PBEsol run on NbVO4 (I41md) finished: v_t (polycrystal) = 4.415 km/s, Debye temperature from elastic wave velocities = 665.2 K
MACE-MPA-0+D3(BJ) (machine-learned potential) run on HfZr3O8 (P1) finished: v_t (polycrystal) = 3.769 km/s, Debye temperature from elastic wave velocities = 555.1 K
PET-OMAD-S (machine-learned potential) run on Pd6ZnHg (P-6m2) finished: v_t (polycrystal) = 1.761 km/s, Debye temperature from elastic wave velocities = 240.5 K
r2SCAN run on B2 FeCo finished: v_t (polycrystal) = 3.737 km/s, Debye temperature from elastic wave velocities = 549.2 K
PET-OMAD-S (machine-learned potential) run on ZrTiV2Si8 (C222) finished: v_t (polycrystal) = 4.795 km/s, Debye temperature from elastic wave velocities = 658.2 K
PET-OMat-S (machine-learned potential) run on CaY2TeSe3 (Pm) finished: v_t (polycrystal) = 2.330 km/s, Debye temperature from elastic wave velocities = 246.2 K
Stillinger-Weber (force field) run on Cd3HgTe3S (Cm) finished: v_t (polycrystal) = 1.829 km/s, Debye temperature from elastic wave velocities = 192.8 K
MACE-MPA-0 (machine-learned potential) run on YSc4AlN6 (Cm) finished: v_t (polycrystal) = 5.274 km/s, Debye temperature from elastic wave velocities = 764.6 K